First-principles data

We ran HSE06 ΔSCF on r2SCAN geometries on B on Si's site next to Ti on Si's site in beta-Si3N4 [P63/m] (charge -1, atom: B with 4 N at 1.56 to 1.67 Å, part of the defect) (remark: such values missed their lab check, which had only other elements) and found that its ΔEB(B 1s) relative to B_Si (q = -1) is -0.01 eV.

When Sc on Hf's site next to interstitial Cu in monoclinic HfO2 [P21/c] (charge +1, spin 1/2, about C1 symmetry, nucleus: O with 1 Cu at 1.93 Å and 3 Hf at 2.15 to 2.21 Å, 1.93 Å from the atom with the most spin) is calculated with PBEsol on HSE06 geometries, the Fermi contact hyperfine coupling a_iso of ¹⁷O is -35.4 MHz, the ¹⁷O dipolar hyperfine coupling T (A∥ = a_iso + 2T) is -18.1 MHz, the CQ(¹⁷O) is -3.54 MHz and the net spin within the atom's Voronoi cell is 0.108 electrons.

When perovskite KNbO3 ((110) film at -2% biaxial strain, space group Amm2) is calculated with r2SCAN+rVV10 (remark: not checked against measurements), the effective coordination number (ECN) of niobium is 5.5, the maximum Nb displacement from the ideal position is 0.18 Å and the maximum O displacement from the ideal position is 0.02 Å.

We ran DD-r2SCAN on As on Ge's site next to C on Ge's site in diamond-cubic Ge [Fd-3m] (net spin 1 μB at charge 0 and 0 μB at charge -1) (remark: the pair isn't bound at some charges; such values missed their lab check) and found that its emission linewidth at 0 K for hole capture by the -1 charge state is 0.13 eV.

We ran DD-r2SCAN on a C-on-O substitution neighboring an O vacancy in quartz (silicon(IV) oxide) [#154] (spin state with total moment 1 μB for defect charge +1 and 2 μB for defect charge 0) (remark: the spin is unsure; a lower electronic state was found; the carrier changes its orbital on the way; such barriers missed their lab check, and real ones can be far lower) and found that its Marcus activation energy for electron capture by the defect in charge state +1 is 0.58 eV and its non-radiative hole-capture barrier by Marcus theory, starting from charge state 0 is 0.64 eV.

We ran r2SCAN + one-dimensional multiphonon theory with HSE06 coupling on interstitial Al in wurtzite AlN [P63mc] (net spin 0 μB at charge +3 and 1 μB at charge +2, in a metastable form at charge +2) (remark: one charge is never the lowest (negative U); one vibration describes it poorly; from an extrapolated curve; near or past the s-wave limit, so it only shows fast capture; such values missed their lab check badly, and real capture can be far faster) and found that its direct multiphonon-emission cross section for conduction-band electron capture at room temperature, q = +3 is 8.8e-13 cm².

When fluorinated anatase TiO2(101), with 5.2 terminal F and 5.2 bridging F per nm², after adsorbing 3.4 HF per nm² (1.16 nm² supercell) is calculated with r2SCAN+rVV10 (remark: a rebuilt layer, which a real surface needn't reach; from a provisional projection), the mean H-O ICOHP for added H bonded to 1 O is -9.25 eV and the average H–O ICOBI of added H atoms coordinated to 1 O is 0.71.

We ran r2SCAN+rVV10 on the etch reaction LiF(s) + DME(g) → LiF(DME)(g) (DME = 1,2-dimethoxyethane) of periodic bulk crystal of LiF [Fm-3m] and found that its overall reaction energy per removed atom is 1.77 eV.

We ran r2SCAN ΔSCF on r2SCAN+rVV10 geometries on an O atom (bonded to Ru; one of 3 alike) of intact adsorbed RuO4 on fluorinated ZnO(101̄0) (wurtzite) with F at 11.9 per nm² (coverage = 0.75/nm2) (remark: not checked against measurements; the surface is metastable, as it has a lower form) and found that its initial-state contribution to the oxygen 1s chemical shift from oxygen bonded to ruthenium in RuO₄ vapour is 1.23 eV.

When the ionization equilibrium [VOF(H₂O)₄]⁺ ⇌ H⁺ + [VOF(OH)(H₂O)₃] in aqueous media is calculated with ωB97M-V/SMD//B3LYP-D4 with no outer waters and a literature proton hydration energy (remark: this method missed its lab check; the method's mean absolute error on like measurements is 4.1 log units), the acid dissociation exponent at 25 °C is 3.2 and the ΔG° of reaction at 25 °C is 18.2 kJ/mol.

When a perovskite BaZrO₃ supercell of 8 formula units with 1 Zr replaced by Mg and 1 O removed (zero-stress geometry in P4mm, lowest-energy atomic arrangement found, axes chosen so that apc ≤ bpc ≤ cpc) is calculated with PBEsol on r2SCAN+rVV10 geometries (remark: not checked against measurements; its symmetry isn't settled), the average BEC of Mg along a is 2.60 e, the mean magnesium dynamical effective charge along the b axis is 2.60 e, the mean Mg Born charge Z* parallel to the c axis is 1.80 e, the average BEC of O along a is -2.82 e, the mean oxygen dynamical effective charge along the b axis is -2.82 e and the mean O Born charge Z* parallel to the c axis is -2.78 e.

When CCHCCH(O)CH₂CH₂CC(ads) → CCCH₂CH₂CH(C)O(ads) + CHC(ads) on Ir(100) is calculated with RPBE//rev-vdW-DF2 (remark: not checked against measurements), the reaction energy E_rxn, non-interacting separate adsorbates is -0.17 eV.

We ran r2SCAN on HSE06 geometries on a Se-on-P substitution neighboring a P vacancy in zinc-blende indium monophosphide [#216] (charge +1, spin 1/2, about C1 symmetry, nucleus: P with 4 In at 2.54 to 2.57 Å, 6.46 Å from the atom with the most spin) (remark: this charge is never the stable one; the isotropic part lacks core polarization) and found that its ³¹P Fermi contact hyperfine constant is 147 MHz and its ³¹P dipolar HFC A_dip (A∥ = A_iso + 2A_dip) is 18.8 MHz.

We ran optB88-vdW on rev-vdW-DF2 geometries on an ordered monolayer of the phosphonic acid C6H7O3P (R-PO(OH)2 → RPO3H* + ½ H2, R = phenyl) on bare Re(0001) substrate (areal density 3.81 nm⁻², 2-molecule supercell) (remark: not checked against measurements; noisy by about 0.05 eV) and found that its work function Φ of the uncoated substrate is 5.25 eV.

We ran DFT (PBEsol) on P diffusion along the coincidence interface of Mo(001) with TiN(001) (periodic interface cell with 8:9 surface cells, 45° between the lattices, TiN strain -0.7% × -0.7%) (remark: the same calculation in r2SCAN missed its lab check; an idealized interface) and found that its substitutional P energy relative to the most stable P site there is 0.00 eV, its excess energy of the P_Mo–V_Mo defect complex over the most favorable P state there is 0.80 eV and its P interstitial(cy) energy relative to the P ground-state configuration there is 1.11 eV.

When the reaction CpH* → (Cp)* + H* on Ni-terminated δ-Ni2Si(100) (axes b < a < c) precovered with 15.3 Si per nm² (supercell area of 1.05 nm²) is calculated with harmonic transition-state theory on r2SCAN+rVV10//rev-vdW-DF2 (remark: the same calculation in rev-vdW-DF2 missed its lab check on clean surfaces' barriers; the surface itself rearranges), the log10 of the reverse rate coefficient in s⁻¹ per surface site at 300 °C, for unit coverages of the reacting species is 6.7.